Calculated properties

MACE-MPA-0 (machine-learned potential) run on HInSiSr (P3m1, trigonal) finished: C44 = 35.75 GPa, Poisson's ratio (Voigt–Reuss–Hill average) = 0.258, longitudinal sound speed in the polycrystalline material = 4.500 km s⁻¹, isotropic aggregate VS = 2.571 km s⁻¹, Debye characteristic temperature from elastic data = 308.3 K
r²SCAN run on CrB-type YGe (Cmcm), -0.8% biaxial strain in the (001) plane finished: D(E) averaged from about 0.2 eV below to about 0.2 eV above EF = 0.467 states/eV per atom, mean Fermi velocity ⟨vF⟩ = 4.876 10⁵ m/s, energy difference ΔE with respect to the unstrained lattice = 1.657 meV/atom, mean in-plane stress σ∥ (positive = tensile) = -1.520 GPa
AFQMC run on Ga2BP3 (Imm2) finished: atomisation energy per atom = 4.122 eV/atom
HSE06 run on Cd2Cs2SnTe4 (C2/m, monoclinic) finished: mean atomic volume = 39.0 A^3/atom